First-principles data

- La2YCu3O6 in C2/m: MACE-MPA-0+D3(BJ) (machine-learned potential) arithmetic mean of the Voigt and Reuss shear moduli 32.53 GPa, Hill-averaged Young's modulus 88.81 GPa, highest phonon frequency at q = 0 for the cell used in the calculation 649.4 cm^-1, mixing energy relative to YCuO2 and LaCuO2 in the R-3m structure 3.523 meV per atom, Voigt-Reuss-Hill Poisson ratio ν_VRH 0.365, polycrystalline longitudinal elastic wave velocity vl 5.387 km s⁻¹
- Sr3Ag2Cu2P4 (strontium silver copper phosphide) in P-3m1, No. 164: r2SCAN volume 21.5 Å^3/atom
- Fe-Pt compound Fe5Pt in Cmmm, No. 65: HSE06 volume 13.1 Å^3/atom
- Sc2GaP in Cmcm: r2SCAN a-axis lattice constant 3.857 Å, unit-cell edge length b 21.03 Å, c-axis lattice parameter 3.839 Å, D_calc 4.065 g/cm3, average nearest-neighbor distance 2.552 Å
- PtTiSSe3 in P3m1, No. 156, at the lattice parameters of ZrPtSSe3: HSE06+D3(BJ) calculated direct band gap 0.513 eV
- L12 YAl3 in Pm-3m, No. 221: HSE06 volume 19.1 Å^3/atom
- W2Nb2CN in I-4m2, No. 119: TPSS calculated Eg 0.00 eV
- Ta in Im-3m, +2.4% uniaxial strain along [111], other dimensions held: PBEsol ρλ figure of merit for basal-plane transport 4.229 10⁻¹⁶ Ω m², bulk resistivity × MFP, c direction 4.153 10⁻¹⁶ Ω m², energy relative to the unstrained structure 9.128 meV per atom, uniaxial normal stress (compression negative) 6.724 GPa
- TiZrCl4F2 in I4/mmm, No. 139: PBEsol B0 57 GPa
- Sc2TeS in R3m, No. 160, biaxially strained by +2% in the (11-20) plane: HSE06 (remark: doubtful: the average over energy may be far from the value at the Fermi level itself, and can even change the other way) electronic DOS in a window of about ±0.2 eV centered on the Fermi energy 0.152 states/eV per atom
- Hg3PClI2 in Pm: LDA lowest Γ-point phonon frequency excluding acoustic modes (imaginary reported as negative) 24.81 cm^-1
- SbSeCl in C2/m, No. 12: r²SCAN+D3(BJ) a-axis lattice constant 6.917 Å, unit-cell edge length b 3.995 Å, c-axis lattice parameter 12.45 Å, D_calc 4.640 g/cm3, average nearest-neighbor distance 2.803 Å, average nearest-neighbor distance around Cl (CN = 3) 2.855 Å